Simulation summary

near-interfacial V_O defect with one Cl atom added, a-HfO2 on a-SiO2, 5.5 Å into the amorphous HfO2 from interface 1
functional: HSE06
remark: one site in one model; the glass itself may hold the carrier; this method missed its lab check
(+1/0) charge transition level above the a-HfO2 VBM: 4.92 eV